Simulation summary

The (100) surface of Hf4Ru3Ir (space group I4/mmm) (9.1 Å film) was studied in PBEsol, where its surface formation energy equals 2.23 J/m^2.
the (10-10) MoNi$_3$ surface (space group P6$_3$/mmc) (4.3 Å film) was studied in HSE06 (remark: doubtful: it includes the strain energy of another functional's geometry), where its surface formation energy equals 2.36 J/m^2.
The (010) surface of SrBiO2Cl (space group P21/m) (8.4 Å film) was studied in r2SCAN+D4, where its surface formation energy equals 0.60 J/m^2.
the (100) Pb$_3$Sn$_2$SeTe$_4$ surface (space group I4/mmm) (8.9 Å film) was studied in HSE06 (remark: doubtful: it includes the strain energy of another functional's geometry), where its surface formation energy equals 0.19 J/m^2.
the (100) YRh$_2$Sn surface (space group I4/mmm) (11.1 Å film) was studied in MACE-MPA-0 (machine-learned potential) (remark: doubtful), where its surface formation energy equals 1.00 J/m^2.
the (001) AlVO$_4$ surface (space group C2/m) (6.0 Å film) was studied in PBEsol, where its surface formation energy equals 0.55 J/m^2.
Within PET-OMat-S (machine-learned potential), the (110) Ru$_3$Pt$_5$ surface (space group P4/mmm) (9.6 Å film) is found to have a surface formation energy of 2.31 J/m^2.
the (11-20) ZrNbAlC surface (space group P-3m1) (8.0 Å film) was studied in HSE06 (remark: doubtful: it includes the strain energy of another functional's geometry), where its surface formation energy equals 2.43 J/m^2.